the study of doping limits (r²SCAN+rVV10, against HSE06's band edges) predicts that CdMgTe2 (P-4m2) has a n-type doping limit below the conduction-band bottom of 0.04 eV, a p-type doping limit above the valence-band top of 0.12 eV and a higher doping limit of 0.12 eV.

the study of doping limits (r²SCAN+rVV10, against HSE06's band edges) predicts that AlZnSbTe (R3m) has a n-type doping limit below the conduction-band bottom of 0.76 eV.